When anatase TiO2 (112) (bulk I41/amd, free-standing slab, 2 cation layers) (bare surfaces) is calculated with r2SCAN+rVV10 (remark: not checked against measurements; the film left that phase as it relaxed, and what it became depends on the search), the surface excess energy per unit area relative to the parent crystal, averaged over both sides is 0.898 J/m² and the vacuum-level difference ΔE_vac between the two sides (absolute value) is 0.00 eV.
When an unsupported 6-cation-layer (001) slab cleaved from ferroelectric o-HfO2 (Pca21) (after in-plane cell relaxation, using pre-relaxation areas, no surface passivation, c as polar axis, P+ and P− faces as cut) is calculated with r2SCAN on r2SCAN+rVV10 geometries (remark: not checked against measurements; the film left that phase as it relaxed, and what it became depends on the search), the surface excess energy per unit area relative to the parent crystal, averaged over both sides is 1.354 J/m², the relative energy ΔE referenced to monoclinic P21/c bulk is 430.8 meV per cation and the vacuum level (VL) offset of the +P face with respect to the −P face is 0.00 eV.
When an unsupported 3-cation-layer Hf0.5Zr0.5O2 (100) slab cleaved from the tetragonal P42/nmc phase (indices based on a 3.6 × 3.6 × 5.2 Å unit cell, layered Hf/Zr ordering, bare surfaces) is calculated with one-shot HSE06 on r2SCAN+rVV10 orbitals and geometries (remark: not checked against measurements; the film left that phase as it relaxed, and what it became depends on the search), the surface excess energy per unit area relative to the parent crystal, averaged over both sides is 1.347 J/m² and the relative energy ΔE referenced to monoclinic P21/c bulk is 1165.3 meV per cation.
We ran r2SCAN on r2SCAN+rVV10 geometries on a substrate-free ZrO2 film 6 cation layers thick, cut parallel to the (001) plane of the non-polar Pbcn crystal (bare slab, Miller indices for a 5.0 × 5.6 × 5.2 Å cell) (remark: not checked against measurements; the Pbcn crystal isn't quite a minimum; the film left that phase as it relaxed, and what it became depends on the search) and found that its surface excess energy per unit area relative to the parent crystal, averaged over both sides is 1.539 J/m², its relative energy ΔE referenced to monoclinic P21/c bulk is 577.9 meV per cation and its vacuum-level difference ΔE_vac between the two sides (absolute value) is 0.00 eV.
When a (0001)-cut slab of B4 (wurtzite, P63mc) AlN with 6 cationic layers and vacuum on both sides (2 by 2 cell, the positive face taking up 2 F⁻ and the negative face the same number of H⁺ for every 33 Å²) is calculated with LDA on r2SCAN+rVV10 geometries (remark: not checked against measurements; includes the effect of the field from its faces' net charge), the surface excess energy per unit area relative to the parent crystal and gaseous HF at 0 K, averaged over both sides is 0.784 J/m², the total energy minus the energies of bulk wurtzite (B4, P63mc) and isolated HF at 0 K is 135.8 meV per cation and the HF adsorption energy per pair of charges placed on the faces, relative to the clean slab (negative if exothermic) is -6.088 eV.
When a (0001)-cut slab of B4 (wurtzite, P63mc) ZnO with 2 cationic layers and vacuum on both sides (2×2 cell, with 1 × (O²⁻ added on the positive face and O²⁻ taken off on the negative face) per 36 Å² cell, faces named by its polarization as cut) is calculated with one-shot HSE06 on r2SCAN+rVV10 orbitals and geometries (remark: not checked against measurements; the film left that phase as it relaxed, and what it became depends on the search; the phase may yet survive in DFT), the surface excess energy per unit area relative to the parent crystal, averaged over both sides is 0.651 J/m² and the excess energy over wurtzite bulk (P63mc) is 367.2 meV per cation.
When a (0001)-cut slab of B4 (wurtzite, P63mc) GaN with 4 cationic layers and vacuum on both sides (bare, faces named by its polarization as cut) is calculated with one-shot HSE06 on r2SCAN+rVV10 orbitals and geometries (remark: not checked against measurements; the film left that phase as it relaxed, and what it became depends on the search), the surface excess energy per unit area relative to the parent crystal, averaged over both sides is 2.263 J/m² and the excess energy over wurtzite bulk (P63mc) is 620.2 meV per cation.